Calculated properties

At the ωB97X-D3(BJ) level, the gas-phase silylation Hf(N(CH3)2)4 + SiH2Cl2 → Hf(N(CH3)2)3(SiHCl2) + HN(CH3)2 shows a Hf-N distance (reacting bond in the first reactant) of 2.05 Å, a Hf-N Mayer bond order (reacting bond in the first reactant) of 1.04, a Hirshfeld charge on the Hf in the first reactant of 0.70 e, a H-Si distance (reacting bond in the second reactant) of 1.47 Å and a H-Si Mayer bond order (reacting bond in the second reactant) of 0.94.